| crystal | symmetry | system | method | result |
|---|---|---|---|---|
| Rh₃Al₄ | R-3m | (0001)-oriented surface, film thickness 20.2 Å | optB86b-vdW | work function Φ 4.59 eV |
| CdI2 | R-3m | sheet, 4 layers | PET-OMat-S+D3(BJ) (machine-learned potential) | cleavage energy 0.22 J m-2 |